Simulation summary

MgCdSTe [Pmm2], neutral S-on-Te antisite, 32-atom cell, from the pure elements by HSE06 hybrid DFT => formation energy -0.72 eV
Ni2AlP (nickel aluminum phosphide) [#14], (010)-oriented surface, 10.9 Å slab by r²SCAN+rVV10 => density of states within about 0.2 eV of the Fermi energy 0.403 states/eV per atom
ErIr2Si2 (erbium iridium silicide) [#139], Rh replacing Ir, 25% Rh substitution by HISS => density of states within about 0.4 eV of the Fermi energy 0.229 states/eV per atom, spin polarization P close to the Fermi level 1.21 %, cell spin magnetic moment 5.983 μB, largest atomic spin magnetic moment 3.009 μB
CoNi2Sb (cobalt nickel antimonide) [#123], neutral C interstitial defect, 32-atom supercell, elemental reference states by r²SCAN+rVV10 => formation energy 0.43 eV
Na3Ca3AlSb4 [P63mc] by DD-r²SCANH => theoretical width of the largest electronic gap close to EF 1.280 eV, theoretical energy of the lowest unoccupied state relative to the highest occupied state 1.280 eV
Y3Au2Ga intermetallic [#123], (110)-oriented surface, 5.0 Å slab by r2SCAN meta-GGA => density of states within about 0.2 eV of the Fermi energy 1.252 states/eV per atom
U2Co3Si (uranium cobalt silicide) [#194] by r²SCAN+SOC => density of states within about 0.4 eV of the Fermi energy 1.122 states/eV per atom, largest atomic spin magnetic moment 0.862 μB, largest absolute orbital contribution to an atom's magnetic moment 0.303 μB
Sr2WAgO6 (strontium tungsten silver oxide) [#12], Ca replacing Sr, 1 out of 6 by DFT (PBEsol) => density of states within about 0.4 eV of the Fermi energy 0.227 states/eV per atom
Ca8PdAu5Zn2 intermetallic [#42] by DFT (PBEsol) => theoretical energy gap 0.00 eV
MoO2Cl2, H replacing O (site 2 of 2) in a sheet, 1 out of 8 by r²SCAN+rVV10 (remark: doubtful: it includes the strain energy of another functional's geometry) => substitution energy 3.46 eV
ordered CrSeCl0.5I0.5 [#25], two-dimensional (2D) nanosheet, 2-layer by revTPSS => largest atomic spin magnetic moment 3.043 μB
Mg3ScZn8 intermetallic [#156], neutral Zn vacancy defect (site 1 of 4), calculated in a cell of 36 atoms by r2SCAN meta-GGA => average displacement of first-nearest-neighbor atoms away from the defect site -0.056 angstrom, largest displacement of a host atom 0.103 angstrom